Computed values

La8Ni3CoO16 in #51 | r²SCAN+U | bulk modulus K: 135 GPa